Computed values

We ran r2SCAN+rVV10 on the iron molybdenum germanide FeMo5Ge2 (#115) and found that its calculated electronic band gap is 0.00 eV.